tetragonal Ca₂FePt₃Si₄ (P-4m2) by r2SCAN meta-GGA -> highest spin moment in any atom-centred sphere 2.54 μ_B
monoclinic CrFeSi₂ (P2₁) by r2SCAN meta-GGA -> highest spin moment in any atom-centred sphere 1.50 μ_B, altermagnetic stabilisation energy, min E_other − min E_AM -39 meV per magnetic atom
tetragonal AsFeO₃ScSr₂ (P4/nmm) by r2SCAN meta-GGA -> highest spin moment in any atom-centred sphere 2.94 μ_B
orthorhombic As₂CoSr (Cmcm) by r2SCAN meta-GGA -> highest spin moment in any atom-centred sphere 0.93 μ_B
orthorhombic Ru₃Ti₄V (Pmmm) by r2SCAN meta-GGA -> highest spin moment in any atom-centred sphere 1.90 μ_B
Zr6CoRh5 (Immm) by r2SCAN meta-GGA -> highest spin moment in any atom-centred sphere 1.68 μ_B
tetragonal AgCr₃Pd₁₂ (P4/mmm) by r2SCAN meta-GGA -> highest spin moment in any atom-centred sphere 3.45 μ_B
orthorhombic Ni₂O₇S (Pmn2₁) by r²SCAN+U -> highest spin moment in any atom-centred sphere 1.68 μ_B, altermagnetic stabilisation energy, min E_other − min E_AM -2.0 meV per magnetic atom
monoclinic Ir₅Ni₂Rh₂ (C2/m) by r2SCAN meta-GGA -> highest spin moment in any atom-centred sphere 0.63 μ_B
hexagonal S₈Ta₄V (P6₃/mmc) by r2SCAN meta-GGA -> highest spin moment in any atom-centred sphere 1.84 μ_B
orthorhombic Ce₂O₅RaV (Immm) by r²SCAN+U -> highest spin moment in any atom-centred sphere 1.95 μ_B
triclinic Co₃Cu₂O₈ (P-1) by r²SCAN+U -> highest spin moment in any atom-centred sphere 0.88 μ_B
rhombohedral F₆PdZr (R-3) by r2SCAN meta-GGA -> highest spin moment in any atom-centred sphere 1.47 μ_B
tetragonal Ag₂Y₃ (I4/mmm) by r2SCAN meta-GGA -> highest spin moment in any atom-centred sphere 0.25 μ_B
tetragonal CMnRu₂Sc (P4/mmm) by r2SCAN meta-GGA -> highest spin moment in any atom-centred sphere 2.73 μ_B
orthorhombic CaCuF₄ (Cmc2₁) by r²SCAN+U -> highest spin moment in any atom-centred sphere 0.80 μ_B, altermagnetic stabilisation energy, min E_other − min E_AM -17 meV per magnetic atom
monoclinic MnNi₂Te₆ (C2/m) by r²SCAN+rVV10 -> highest spin moment in any atom-centred sphere 3.63 μ_B
monoclinic BaO₄Ru (P2₁/c) by r2SCAN meta-GGA -> highest spin moment in any atom-centred sphere 0.79 μ_B, altermagnetic stabilisation energy, min E_other − min E_AM -4.3 meV per magnetic atom
orthorhombic CFeSc (Cmmm) by r2SCAN meta-GGA -> highest spin moment in any atom-centred sphere 1.98 μ_B
tetragonal AgBa₂La (P4mm) by r2SCAN meta-GGA -> highest spin moment in any atom-centred sphere 0.26 μ_B
triclinic CoMoO₃(SeO₃)·H₂O (P-1) by r²SCAN+U -> highest spin moment in any atom-centred sphere 2.62 μ_B
orthorhombic GdGe₂Ni (Cmcm) by r2SCAN meta-GGA -> highest spin moment in any atom-centred sphere 7.09 μ_B
LaCoAg (Pmma) by r2SCAN meta-GGA -> highest spin moment in any atom-centred sphere 1.61 μ_B
orthorhombic Mn₅Sn (Cmmm) by r2SCAN meta-GGA -> highest spin moment in any atom-centred sphere 4.06 μ_B